Calculated properties

[HISS] (100)-oriented SrPt2CuGa surface (I-4m2, No. 119), 8.3 Å film (remark: doubtful: it includes the strain energy of another functional's geometry): surface energy = 1.06 J/m²
[r2SCAN] (010)-oriented BeGeN2 surface (Pna2_1, No. 33), 5.9 Å film: surface energy = 2.09 J/m²
[HSE12s] (010)-oriented RuBiSb surface (P2_1/c, No. 14), 13.6 Å film: ionization energy = 4.75 eV
[HSE06] (110)-oriented V5Cr4Zn surface (P4/mmm, No. 123), 6.2 Å film: density of states within about 0.2 eV of the Fermi level = 0.616 states/eV per atom
[LDA] ordered ScSe0.25S0.75 (P6_3/mmc, No. 194), neutral V_Sc (next to 3 S and 3 Se), 48-atom cell, from the pure elements (remark: doubtful: it includes the strain energy of another functional's geometry): formation energy = 2.07 eV
[PBEsol] K2TlVSe4 (I-42m), (001) surface, 19.1 Å film: surface energy = 0.21 J/m²
[HSE06] ordered Sc1.5In0.5N (P6_3/mmc, No. 194), P_N, 6.25% P: density of states within about 0.4 eV of the Fermi level = 0.246 states/eV per atom
[r2SCAN] (110)-oriented YScN2 surface (I4_1/amd, No. 141), 9.9 Å film: electron affinity = 2.11 eV